| crystal | symmetry | method | result | expt. |
|---|---|---|---|---|
| C<sub>16</sub>H<sub>14</sub>N<sub>2</sub>O<sub>4</sub>Zn | P-1, No. 2 | r2SCAN+rVV10 | shear modulus 5.2 GPa; Young's modulus 14.5 GPa; Poisson ratio 0.40; density 1.60 g/cm³; hydrostatic bulk modulus 20.7 GPa; universal anisotropy index 3.3 | - |
| AlMn<sub>8</sub>NbHf<sub>2</sub> | P3m1, No. 156 | r²SCAN | field gradient Vzz (Nb) -2.37 ×10²¹ V/m²; field gradient's asymmetry (Nb) 0.08; quadrupole coupling size (Nb) 18.3 MHz; highest NQR line (Nb) 3.05 MHz; field gradient Vzz (Al) 0.89 ×10²¹ V/m²; field gradient's asymmetry (Al) 0.96 | - |
| Na6HgF12 | R-3 | r²SCAN | mean Bader charge (Na) 0.91 e; mean Bader charge (Hg) 1.79 e; mean Bader charge (F) -0.60 e | - |
| Mo<sub>2</sub>EuTlO<sub>8</sub> | Pbcn, No. 60 | r²SCAN | electrons per atom (filled shells, Eu 4f) 6.1; band centre from the valence band top (filled shells, Eu 4f) -1.15 eV; electrons per atom (filled shells, Mo 4d) 3.4; band centre from the valence band top (filled shells, Mo 4d) -4.09 eV; electrons per atom (filled shells, O 2p) 4.7; band centre from the valence band top (filled shells, O 2p) -2.37 eV | - |
| ZnCu<sub>4</sub>Ni<sub>3</sub> | C2/m, No. 12 | r²SCAN | mean Bader charge (Ni) -0.10 e; mean Bader charge (Cu) 0.01 e; mean Bader charge (Zn) 0.27 e | - |
| AgPt<sub>5</sub> | P4/mmm, No. 123 | r²SCAN | unscreened plasma energy of free electrons 6.16 eV; least unscreened plasma energy over polarisations 4.60 eV; plasmonic quality −ε1/ε2 at 633 nm 0.96; sunlight absorbed by an opaque piece 23 %; daylight through a 10 nm film 20 %; width of hyperbolic range 0.00 eV | - |
| tetragonal TlSe | - | HSE | calculated band gap 0.48 eV | band gap = 0.74 eV (298 K) |
| Ga<sub>2</sub>Zn<sub>3</sub>Mg<sub>2</sub> | C2/m, No. 12 | r²SCAN | mean Bader charge (Mg) 1.56 e; mean Bader charge (Zn) -0.29 e; mean Bader charge (Ga) -1.12 e | - |
| AlGa<sub>5</sub>Ti<sub>4</sub> | P4/m, No. 83 | r²SCAN | electrons per atom (filled shells, Al 3p) 2.3; band centre from the Fermi level (filled shells, Al 3p) -3.39 eV | - |
| PtPdLaSr | Amm2, No. 38 | r²SCAN | permittivity at 633 nm (ε1) 0.30; permittivity at 633 nm (ε2) 13 | - |
| Ga<sub>5</sub>Ag<sub>12</sub>Sr<sub>2</sub> | R-3m, No. 166 | r²SCAN | volume 19.4 Å³/atom | - |
| Ni<sub>2</sub>CoSc<sub>3</sub> | Cmmm, No. 65 | r2SCAN+SOC | orbital moments (spins along b, Co) 0.043 μB; orbital moments (spins along a, Co) 0.043 μB | - |
| SnNiTeO<sub>6</sub> | P-31c, No. 163 | r2SCAN+U | electron density of states mass 0.30 m_e; effective density of conduction states at 300 K 4.1e+18 per cm³; distance to the next conduction band of its spin 1.60 eV; hole mass 3.3 m_e; hole density of states mass 6.9 m_e; effective density of valence states at 300 K 4.5e+20 per cm³ | - |
| Zn<sub>5</sub>WHf<sub>6</sub> | Cmmm, No. 65 | r²SCAN | reflectance (450 nm) 52 %; reflectance (550 nm) 53 %; reflectance (633 nm) 53 %; reflectance (650 nm) 53 % | - |
| Na<sub>2</sub>YCO<sub>3</sub>F<sub>3</sub> | Pbca, No. 61 | r²SCAN | hole mass (along c) 24 m_e; hole mass (along b) 33 m_e | - |
| La4Mg5Sn6 | Cmc21 | r²SCAN | volume 28.9 Å³/atom | - |